LaN₃O₆ [R3m], -3.6% biaxial strain in the (0001) plane, other dimensions held | DFT (PBEsol) | theoretical direct gap Eg,dir: 2.211 eV
Mn₂SbBr [R3m] | DFT (PBEsol) (remark: doubtful: it includes the strain energy of another functional's geometry) | E_form: 0.09 eV/atom
Cd₂SSe [P3m1], at 1 GPa | GW (G₀W₀@PBEsol) | theoretical direct gap Eg,dir: 1.428 eV
FeWSn₂ [P2₁] | DFT (PBEsol) (remark: doubtful: it includes the strain energy of another functional's geometry) | E_form: 0.33 eV/atom
Si₃GeO₈ [C2/m] | MACE-MPA-0 (machine-learned potential) | atomic volume: 8.5 Å³/atom
Pd6Si2Ge [P-6] | DFT (PBEsol) | near-Fermi-level density of states (DOS, window half-width ≈ 0.4 eV): 0.210 states/eV per atom
Cd₄SeTe₃ [Cm], +2.4% biaxial strain in the (100) plane, other dimensions held | DFT (PBE) | average electron effective mass: 0.04 m₀
CeC [Fm-3m] | DFT (PBEsol) | mass per unit volume: 7.512 g/cm3 | average nearest-neighbor distance ⟨dNN⟩: 2.562 Å | length of lattice vector a: 5.124 Å | mean bond length between the C site and its 6 nearest neighbours: 2.562 Å [expt.: a = 5.13 Å (NaCl type); CeC (phase not stated): density = 7.483 g/cm³ (X-ray)]
Ge₂Ga₂Te₅ [P3̄m1], -2% biaxial strain in the (0001) plane | rev-vdW-DF2 | (0001) out-of-plane strain: 1.982 %
CsP2BiSe6 [P21] | PBE+D4 | E_form: -0.38 eV/atom
SrMn2BiO6 [I4mm], -2.4% uniaxial strain along [100] | DFT (PBEsol) | atomic volume: 11.3 Å³/atom
alpha-alumina [R3̄c], -3.6% biaxial strain in the (0001) plane | DFT (PBE) | average electron effective mass: 0.40 m₀
Sb₂FeGaO₆ [R3], -4.5% biaxial strain in the (0001) plane, other dimensions held | DFT (PBE) | average nearest-neighbor distance ⟨dNN⟩: 1.947 Å | shortest O nearest-neighbour distance: 1.906 Å | maximum distance from O to its first-shell neighbors: 2.184 Å
Cs₂SnClI₅ [I4mm] | r2SCAN+D3(BJ) (remark: doubtful: it includes the strain energy of another functional's geometry) | E_form: -1.40 eV/atom
RuWO₅ [I4mm], on the lattice of SnWO5 | DFT-LDA | magnetic moment per atom: 0.43 Bohr magnetons per atom
MnTiO4 [Cmmm] | MACE-MPA-0 (machine-learned potential) (remark: not the ground state) | bulk modulus: 194 GPa
GeZn₆O₇ [C2/m] | r2SCAN meta-GGA (remark: doubtful: it includes the strain energy of another functional's geometry) | E_form: -1.35 eV/atom
CoNi [Imma] | BLYP (remark: doubtful: it includes the strain energy of another functional's geometry) | E_form: 0.06 eV/atom
Cu₃NbSe₂S₂ [Cmm2], -1% biaxial strain in the (001) plane | DFT-LDA | average electron effective mass: 1.10 m₀
AuCu₅Sn₆ [C2/m], +1% uniaxial strain along [100] | DFT (PBEsol) | maximum distance from Au to its first-shell neighbors: 2.812 Å | average transverse strain: -0.355 %
Y3Ge6N11 [P4bm], +1% biaxial strain in the (001) plane | PET-OMAD-S+D3(BJ) (machine-learned potential) | atomic volume: 13.0 Å³/atom
CdZnSn₂Sb₄ [I4̄] | MACE-MPA-0 (machine-learned potential) | atomic volume: 34.1 Å³/atom
hafnium titanate [I4̄m2], -1.6% biaxial strain in the (001) plane | DFT (PBEsol) | atomic volume: 12.5 Å³/atom
La₂LuAl₃Se₉ [Cmmm], at 6 GPa | SCAN (remark: doubtful) | near-Fermi-level density of states (DOS, window half-width ≈ 0.4 eV): 0.102 states/eV per atom